compound	symmetry	case	method	remark	result
BiCu₁₅MgZn₈Ge₇S₃₂	P4̄	-	r2SCAN	-	energy of formation -0.57 eV/atom
YNiP2	I-4m2	(103) surface	r2SCAN	on the Ni side of (103), with the saddle 0.55 eV below the gas	barrier to splitting gaseous H2S in r2SCAN 0.00 eV